r2SCAN gives Ta4NbSn (space group C2/m) a Sn 5p PDOS per atom integrated over occupied states of 3.0 and an occupied Sn 5p band center relative to the Fermi level of -3.71 eV.
r2SCAN predicts that Cu5RhZr6 (space group Cmmm, #65) has a C44 of 43.8 GPa, a C55 of 45.0 GPa and a C66 of 25.5 GPa.